| Crystal | System | Functional | Remark | Log10 of the backward rate constant in s⁻¹ (300 °C, per site at unit coverages) |
|---|---|---|---|---|
| reaction SiI* → I* + Si* on Si-terminated hexagonal MoSi2(10-11) | - | harmonic transition-state theory on r2SCAN+rVV10//rev-vdW-DF2 | the same calculation in rev-vdW-DF2 missed its lab check on barriers; the surface itself rearranges; the barrier may be too low, as DFT didn't follow the whole path | 4.3 |
| dissociation step *CCHCHCCHC → *CCHCHC + *CHC on N/Rh(111) with 4.0 N atoms per nm² already on the surface | 1.01 nm² cell | harmonic transition-state theory on optB88-vdW//rev-vdW-DF2 | the same calculation in rev-vdW-DF2 missed its lab check on clean surfaces' barriers | 3.1 |
| surface reaction RuHCl(CO)3_ads → RuCl(CO)3_ads + H_ads on single-crystal Ru(0001) | - | harmonic transition-state theory on optB88-vdW//rev-vdW-DF2 | the same calculation in rev-vdW-DF2 missed its lab check on barriers | 6.8 |
| the reaction NH3* → NH2* + H* on Mo(110) precovered with 7.1 NH per nm² | 1.12 nm² cell | harmonic transition-state theory on optB88-vdW//rev-vdW-DF2 | the same calculation in rev-vdW-DF2 missed its lab check on clean surfaces' barriers; the layer has a lower arrangement that the search missed; counts from the reactant's rearranged layer; the search may have missed a lower arrangement of the layer | 0.4 |